Computed values

Q: What does vdW-DF-cx give for gamma-magnesium hydride (#60)?
A: The hole effective mass (harmonic mean over directions) is 1.176 m_0.

Task: estimate the DFT (PBEsol) result for Cs2CeI6 (P-3m1).
Answer: hole effective mass (harmonic mean over directions) 0.900 m_0, Voigt–Reuss–Hill shear modulus 3.87 GPa, VRH-averaged elastic modulus E 10.34 GPa, elastic stiffness c11 20.84 GPa and elastic stiffness c12 7.94 GPa

Task: estimate the GLLB-SC result for SnZrO3 (Amm2) (+0.5% biaxial strain in the (010) plane).
Answer: hole effective mass (harmonic mean over directions) 0.697 m_0

Task: estimate the rev-vdW-DF2 result for bismuthinite (Bi2S3) (Pnma) (+3% biaxial strain in the (100) plane).
Answer: hole effective mass (harmonic mean over directions) 1.404 m_0, E(ε) − E(0) 10.76 meV atom⁻¹ and half-trace of the in-plane stress tensor (compression negative) 2.233 GPa

Task: estimate the DFT (r2SCAN) result for HfZrSn2O8 (#89) (remark: doubtful).
Answer: hole effective mass (harmonic mean over directions) 1.810 m_0

Q: What does mBEEF give for KAlSiO4 (#82)?
A: The hole effective mass (harmonic mean over directions) is 2.464 m_0 and the median energy of optical excitations is 13.92 eV.

Q: What does DFT (r2SCAN) give for Sn3SiO8 (#121) (remark: doubtful)?
A: The hole effective mass (harmonic mean over directions) is 1.535 m_0.

Q: What does DFT (LDA) give for K4NaLiB2P4 (#8)?
A: The hole effective mass (harmonic mean over directions) is 0.981 m_0.

Q: What does r2SCAN+rVV10 give for C6H4BrNO3 (#14) (under an applied pressure of 1 GPa)?
A: The hole effective mass (harmonic mean over directions) is 1.210 m_0.

Task: estimate the PBEsol+D3(BJ) result for carbon dioxide-III (under an applied pressure of 2 GPa).
Answer: hole effective mass (harmonic mean over directions) 2.563 m_0

Task: estimate the r2SCAN+D3(BJ) result for InBiSb2S3Te3 (#6).
Answer: hole effective mass (harmonic mean over directions) 0.399 m_0 and median energy of optical excitations 2.413 eV

Q: What does DFT (PBEsol) give for SnSiO3 (R3m)?
A: The hole effective mass (harmonic mean over directions) is 0.381 m_0 and the ω_max(Γ) of the simulation cell is 781.2 cm^-1.

Q: What does optPBE-vdW give for CuAlF6 (#147) (remark: doubtful)?
A: The hole effective mass (harmonic mean over directions) is 6.381 m_0 and the maximum spin magnetic moment on a single atom is 0.963 Bohr magnetons.

Task: estimate the DFT (PBEsol) result for PbSnZnSe3 (P3m1) (remark: doubtful: the gap is so narrow that the bands may be inverted).
Answer: hole effective mass (harmonic mean over directions) 0.433 m_0

Q: What does DFT (r2SCAN) give for tetragonal β-bismuth(III) oxide (+0.5% (001) biaxial strain)?
A: The hole effective mass (harmonic mean over directions) is 2.221 m_0, the E(ε) − E(0) is 0.051 meV atom⁻¹ and the half-trace of the in-plane stress tensor (compression negative) is 0.419 GPa.

Task: estimate the DFT (r2SCAN) result for Mg2SnZn2Te5 (#119).
Answer: hole effective mass (harmonic mean over directions) 0.904 m_0

Q: What does DFT (PBEsol) give for PbV2O6 (P-31m) (remark: doubtful: the gap is so narrow that the bands may be inverted)?
A: The hole effective mass (harmonic mean over directions) is 0.624 m_0.

Task: estimate the DFT (r2SCAN) result for WMo3Se8 (#187) (-2% (0001) biaxial strain) (remark: doubtful).
Answer: hole effective mass (harmonic mean over directions) 0.693 m_0

Task: estimate the PBEsol+D3(BJ) result for Li5PS (P4/mmm).
Answer: hole effective mass (harmonic mean over directions) 0.413 m_0

Q: What does DFT (LDA) give for Mg4Zn2S3Te3 (P3m1)?
A: The hole effective mass (harmonic mean over directions) is 0.374 m_0.

Q: What does TM give for CaPb4S5 (#87)?
A: The hole effective mass (harmonic mean over directions) is 0.369 m_0 and the median energy of optical excitations is 3.459 eV.

Task: estimate the r2SCAN+D3(BJ) result for Bi2Sb2STe5 (#160) (uniaxially strained by -1% along [11-20]).
Answer: hole effective mass (harmonic mean over directions) 0.326 m_0, E(ε) − E(0) 0.578 meV atom⁻¹ and axial stress under uniaxial loading (tensile positive) -0.570 GPa

Task: estimate the DFT (r2SCAN) result for AgCNSe (Pnnm) (+1.2% biaxial strain in the (010) plane).
Answer: hole effective mass (harmonic mean over directions) 0.693 m_0, E(ε) − E(0) 0.423 meV atom⁻¹ and half-trace of the in-plane stress tensor (compression negative) 0.377 GPa

Q: What does DFT (r2SCAN) give for W2RuCo2Si4 (#156) (remark: doubtful: the gap is so narrow that the bands may be inverted)?
A: The hole effective mass (harmonic mean over directions) is 1.000 m_0.